compound & symmetry & case & functional & remark & isotropic hyperfine parameter a for zirconium-91 [MHz] \\
\hline
monoclinic ZrO2 & P21/c & Nb on Zr's site next to interstitial O, charge 0, spin 1/2, about C1 symmetry, nucleus: Zr with 8 O at 2.05 to 2.38 Å, 2.19 Å from the atom with the most spin & DFT-HSE06 & this charge is never the stable one; the isotropic part is numerically unsure by about 3 MHz; the isotropic part lacks core polarization & 12.3 \\